Simulation summary

formula, space group, case, theory, shear modulus (VRH average) [GPa], Hill Young's modulus E_H [GPa], elastic constant C11 [GPa], elastic constant C12 [GPa], elastic constant C13 [GPa]
Al3PAs2, No. 119, cell parameters taken from Ga3PAs2, DFT-LDA, 42.91, 110.6, 154.1, 40.04, 68.26